DFT results

In2Ga2PSb3 in Amm2 by MACE-MPA-0 (machine-learned potential) -> G_VRH 21.82 GPa, E_VRH 56.65 GPa, Hill-averaged Poisson ratio 0.298, H_V (empirical estimate) 3.295 GPa, polycrystalline longitudinal sound velocity 3.816 km s⁻¹, speed of sound (shear waves, polycrystal) 2.047 km s⁻¹
HgZn2Te3 in Cc by HSEsol -> calculated E_g^dir 1.222 eV, directional harmonic mean hole mass ⟨1/m_h*⟩⁻¹ 0.176 mₑ
FeCo5Ge3 in P63/mcm, neutral Fe-on-Co antisite (14-fold site), 36-atom cell by r2SCAN -> average DOS within approximately ±0.4 eV of the Fermi level 0.425 states/eV per atom, spin polarisation in the vicinity of the Fermi level -17.96 %, total magnetic moment per cell 36.63 Bohr magnetons, largest on-site spin moment 3.082 Bohr magnetons
Ca2CuGe2 in C2/m, (010) surface, 8.6 Å film by SOGGA -> vacuum work function 3.32 eV
Ca4 Cd1 Ge4 Hg3 in I-42m by SG4 -> average DOS within approximately ±0.4 eV of the Fermi level 0.307 states/eV per atom, ΔE_mix vs. P4/nmm CaHgGe and P4/nmm CaCdGe -2.425 meV atom⁻¹
N5 Nb3 Ti2 in I4/mmm by SevenNet-0 (machine-learned potential) -> G_VRH 106.9 GPa, E_VRH 284.6 GPa, c11 406.2 GPa, c12 280.6 GPa, c13 156.5 GPa, c33 530.4 GPa
Co1 Si1 in R-3m by mBEEF -> average DOS within approximately ±0.4 eV of the Fermi level 0.483 states/eV per atom, spin polarisation in the vicinity of the Fermi level -60.42 %, largest on-site spin moment 0.928 Bohr magnetons
Na4MoN2O2 in P-1, Cl substituting for O (4-fold site), 1 in 8 by HSE06 -> substitution energy 2.44 eV